Simulation summary

YZnPS, Br atom occupying a S lattice site (BrS) in a sheet, sublattice concentration 1/8
functional: DFT (PBEsol)
remark: doubtful
work function: 4.72 eV

CaAgCuSi2, slab cut parallel to the (100) plane, about 8 Å thick, with cadmium in place of the outermost silver
functional: hybrid DFT (HSE06)
work function: 4.01 eV

tetragonal Zr2FeSi2 (100) (space group P4/mbm), film 12.3 angstroms in thickness
functional: DFT (r2SCAN)
work function: 3.68 eV

Ir6Al2B, slab cut parallel to the (111) plane, film thickness ~9 Å, plane indexed on the ordered lattice, Cd replacing the outermost Al atoms
functional: hybrid DFT (HSE06)
work function: 5.18 eV

tetragonal TiIrCoAl (110) (space group P4mm), film 4.3 angstroms in thickness
functional: DFT (PBEsol)
work function: 4.72 eV

VWMoGe6 (space group Fmm2), (100) surface, 4.6 Å film
functional: DFT (r2SCAN)
work function: 4.51 eV

orthorhombic TiTa5W6 (001) (space group Immm), film 13.6 angstroms in thickness
functional: DFT (PBEsol)
work function: 4.89 eV

Hf3ZrPd2 (space group P4mm), (110) surface, 4.6 Å film
functional: DFT (r2SCAN)
work function: 4.01 eV

trigonal PtSeTe (11-20) (space group P3m1), film 5.9 angstroms in thickness
functional: DFT-LDA
work function: 5.40 eV

tetragonal CrNiN2 (110) (space group I-42d), film 4.5 angstroms in thickness
functional: DFT (PBEsol)
work function: 4.80 eV

orthorhombic Au6Ag2Ge (010) (space group Cmmm), film 14.1 angstroms in thickness
functional: DFT-LDA
work function: 5.26 eV

orthorhombic LaPTe (010) (space group Pnma), film 10.1 angstroms in thickness
functional: DFT (PBEsol)
work function: 3.96 eV

Au3SbBi2, slab cut parallel to the (100) plane, ~14 Å slab cut parallel to {11-20} of the hexagonal parent structure, with As occupying the outermost Bi sites
functional: DFT (PBEsol)
work function: 4.82 eV

orthorhombic CrPdAs (010) (space group Pnma), film 5.7 angstroms in thickness
functional: mBEEF
work function: 4.71 eV

tetragonal Pd7InGe2 (100) (space group I4/mmm), film 6.0 angstroms in thickness
functional: DFT (r2SCAN)
work function: 4.75 eV

hexagonal MgYRh (10-10) (space group P-62m), film 12.5 angstroms in thickness
functional: TASK
work function: 2.47 eV

PdCo2Ta4Se12 (space group C2/m), sheet, 2 layers
functional: rev-vdW-DF2
work function: 5.28 eV

monoclinic InSbTe2 (space group P2_1/m), 2D sheet, 2L
functional: HISS
remark: doubtful
work function: 4.30 eV

Cs2OsCl5Br (space group I4mm), (100) surface, 7.3 Å film
functional: DFT (PBEsol)
work function: 5.16 eV

rhombohedral Hf2InC (11-20) (space group R3m), film 8.2 angstroms in thickness
functional: HSE12s
work function: 3.35 eV

tetragonal FeRhCo2 (100) (space group I-4m2), film 5.4 angstroms in thickness
functional: r2SCAN+rVV10
work function: 4.56 eV

hexagonal Mg3Ga (11-20) (space group P-6m2), film 6.4 angstroms in thickness
functional: DFT-LDA
work function: 3.73 eV

tetragonal TiPtPdAu (100) (space group I-4m2), film 5.9 angstroms in thickness
functional: DFT (PBEsol)
work function: 4.75 eV

monoclinic Y3Au2Ge4 (010) (space group C2/m), film 4.4 angstroms in thickness
functional: DFT (PBEsol)
work function: 4.19 eV

tetragonal YFe4Sn6 (001) (space group I-42m), film 4.7 angstroms in thickness
functional: DFT (r2SCAN)
work function: 4.35 eV

Fe7Co2 (space group P-3m1), (10-10) surface, 3.4 Å film
functional: PBEsol+SOC
work function: 4.36 eV

La3RhIn3Sn2 (space group P-62m), (10-10) surface, 6.6 Å film
functional: hybrid DFT (HSE06)
work function: 3.55 eV

Au5Zn2Al2 (space group C2/m), (010) surface, 4.4 Å film
functional: GAM
remark: doubtful
work function: 4.42 eV

monoclinic Ag2Zn3Ga2 (001) (space group C2/m), film 13.0 angstroms in thickness
functional: AM05
work function: 4.33 eV

rhombohedral InAu2Sb (11-20) (space group R-3m), film 10.4 angstroms in thickness
functional: hybrid DFT (HSE06)
work function: 4.51 eV

Zr2Ge (space group P-62m), (10-10) surface, 19.2 Å film
functional: SOGGA
work function: 3.62 eV

hexagonal Mn3N (11-20) (space group P-6m2), film 6.4 angstroms in thickness
functional: DFT (r2SCAN)
remark: doubtful
work function: 3.76 eV